First-principles data

Calculations on NbWSSe₃ (space group P3m1) with rev-vdW-DF2 yield a mean density of states in a window of roughly ±0.4 eV centred on EF of 0.426 states/eV per atom.
With DFT (r2SCAN), we obtain for Hg on the Si site in L21 Co₂MnSi (sublattice concentration 1/8) (remark: doubtful: the average over energy may be far from the value at the Fermi level itself, and can even change the other way) a spin polarization near the Fermi level of 63.59 %.
Calculations on the (0001) surface of tripotassium phosphide (space group P6₃/mmc) (d_slab = 19.4 Å) with PBE0@PBE yield a calculated min. direct gap of 1.762 eV.
With DFT (PBE), we obtain for NbWCr₂N₂ (space group P4/nmm) an atomic volume of 11.0 Å^3/atom.
With DFT (PBE), we obtain for Ag2As2S3TeSe2 (space group Cm) a calculated density of 4.362 g/cm^3, a mean nearest-neighbor separation of 2.427 Å, a unit-cell edge length a of 10.37 Å, a lattice parameter b of 8.171 Å, a c lattice constant of 8.099 Å and a conventional unit cell angle β of 124.0 deg.
With DFT (PBE), we obtain for the (111) surface of fcc cobalt metal (d_slab = 14.2 Å) a calculated bandgap of 0.00 eV. In experiments on bulk Co (A1, Fm-3m), the band gap is 0 eV (metallic, no gap).
With DFT (PBE), we obtain for AgAl (space group P6̄m2) a mean density of states in a window of roughly ±0.2 eV centred on EF of 0.258 states/eV per atom and a Fermi-surface average of vF of 9.893 10⁵ m/s.
Calculations on K₂NaCoF₆ (space group F4̄3m) with DFT (PBEsol) yield a calculated density of 2.784 g/cm^3, a mean nearest-neighbor separation of 2.195 Å, a unit-cell edge length a of 8.680 Å, an avg. distance from K to its 6 NNs of 2.756 Å and an avg. distance from Na to its 6 NNs of 3.080 Å.
With PBE+D3(BJ), we obtain for a neutral Se monovacancy (site 2 of 4) in Nb₃MoS₄Se₄ (space group Pm) (simulation box of 24 atoms) an average outward breathing displacement of the defect's nearest neighbours of 0.054 Å and a maximum host-atom displacement of 0.301 Å.
With DFT (PBEsol), we obtain for Ga2AlP2As (space group P3m1) a bulk modulus B0 of 80 GPa.
With DFT (r2SCAN), we obtain for CoWP (space group Pnma) an atomic volume of 12.0 Å^3/atom.
Calculations on a 2D sheet of molybdenum(IV) selenide with rSCAN yield a workfunction of 5.30 eV.
With PET-MAD-S 1.6 (machine-learned potential), we obtain for CuPt-ordered InGaP2 (space group R3m) a heat of formation of -0.41 eV/atom.
Calculations on Na6CdCl8 (space group Fm-3m) with PBEsol+D3(BJ) yield a longitudinal sound velocity vl (polycrystalline) of 4.126 km/s, a transverse acoustic velocity vT in polycrystalline form of 2.354 km/s and a Debye temperature from elastic wave velocities of 277.3 K.
With DFT (PBE), we obtain for the (100) surface of MnP-type platinum monogermanide (space group Pnma) (d_slab = 5.8 Å) a mean density of states in a window of roughly ±0.2 eV centred on EF of 0.585 states/eV per atom.
With PET-OMAD-S (machine-learned potential), we obtain for ordered Sc₀.₈Al₀.₂N (space group I4/m) a frequency of the lowest Γ-point optical mode (negative values denote imaginary frequencies) of 108.0 cm^-1.
Calculations on neutral Cu in an interstitial position in WTaS₃Se (space group P3m1) (simulation box of 36 atoms) with r2SCAN+D3(BJ) yield a maximum host-atom displacement of 0.190 Å.
With DFT (PBE), we obtain for the (010) surface of WMoSi4 (space group Cmmm) (3.9 Å film) a specific surface energy of 2.33 J m-2.
With r2SCAN+SOC, we obtain for the (100) surface of Al₃N₂As (space group Imm2) (d_slab = 6.6 Å) (remark: doubtful: it includes the strain energy of another functional's geometry) a specific surface energy of 1.02 J m-2.
With DFT (PBEsol), we obtain for Co on the Mn site in MnPdGe (space group P6̄2m) (sublattice concentration 1/9) a unit-cell edge length a of 6.956 Å, a c lattice constant of 3.029 Å, a mean dopant–neighbour distance over the 13 closest atoms of 2.756 Å and an atomic volume change ΔΩ/Ω0 of -0.350 %.
With PET-MAD-S 1.6+D3(BJ) (machine-learned potential), we obtain for Mg on the Zn site (site 1 of 5) in HgZn₅S₃Se₃ (space group P3m1) (sublattice concentration 1/15) a substitution energy E_sub of -1.08 eV.
Calculations on a sheet of monoclinic InSe (space group C2/m) (1 layer) with PBE+D3 yield a cleavage energy Ecl of 0.42 J m-2.
Calculations on the (112̄0) surface of HfNbN₂ (space group P3̄m1) (d_slab = 6.0 Å) with DFT (r2SCAN) (remark: doubtful: it includes the strain energy of another functional's geometry) yield a specific surface energy of 2.63 J m-2.
Calculations on the (111) surface of vacancy-ordered double perovskite rubidium hexabromostannate(IV) (d_slab = 6.1 Å) with DFT (r2SCAN) yield a mean nearest-neighbor separation of 2.834 Å, a film thickness measured between the outermost atomic centers of 3.034 Å and a shortest interatomic distance d_min of 2.628 Å.